Calculated properties

formula  case  method  remark  initial-state contribution to the Zn 1s binding energy shift from the average over Zn atoms in the defect-free film [eV]  initial-state Zn 1s core-level binding energy shift relative to the same atom in the defect-free structure [eV]
amorphous 1:3:6 indium-gallium-zinc oxide  Zn atom (bonded to 4 O; to 5 O without the defect; 2.49 Å from the defect) at an O vacancy holding two H (charge +2; as one H on metal and a hydroxyl; the missing O was bonded to 3 In and 1 Zn; nearest metals In at 2.2 Å, In at 2.4 Å, Zn at 2.5 Å, In at 3.1 Å and In at 3.2 Å)  r2SCAN meta-GGA  not checked against measurements; a learned potential made the glass; without the cell's charged background, about 0.2 eV higher per unit of positive charge; with the core hole its sign may differ  0.45  0.24
amorphous In-Ga-Zn oxide (In:Ga:Zn = 2:1:3)  Zn atom (bonded to 4 O; 2.91 Å from the defect) at interstitial H (charge +1; as a hydroxyl; nearest metals In at 2.5 Å, In at 2.7 Å, In at 2.8 Å, Zn at 2.9 Å and Zn at 3.1 Å)  r2SCAN meta-GGA  not checked against measurements; a learned potential made the glass; without the cell's charged background, about 0.2 eV higher per unit of positive charge; with the core hole its sign may differ  0.08  -0.07
amorphous InGaZnO4 cooled from the melt at 3 K/ps  Zn atom (bonded to 4 O; 3.03 Å from the defect) at an O vacancy (charge +2; the missing O was bonded to 1 Ga and 2 Zn; nearest metals Zn at 2.2 Å, Ga at 2.7 Å, Zn at 2.8 Å, Zn at 3.0 Å and Ga at 3.5 Å)  r2SCAN meta-GGA  not checked against measurements; a learned potential made the glass; includes a lasting rearrangement of the glass; without the cell's charged background, about 0.2 eV higher per unit of positive charge; with the core hole its sign may differ  -0.10  0.21
amorphous In-Zn-O with In:Zn = 1:3  Zn atom (bonded to 3 O; to 4 O without the defect; 2.60 Å from the defect) at an O vacancy (charge +2; the missing O was bonded to 1 In and 3 Zn; nearest metals Zn at 2.2 Å, Zn at 2.2 Å, In at 2.6 Å, Zn at 2.6 Å and Zn at 3.5 Å)  r2SCAN meta-GGA  not checked against measurements; a learned potential made the glass; without the cell's charged background, about 0.2 eV higher per unit of positive charge; with the core hole its sign may differ  0.81  0.95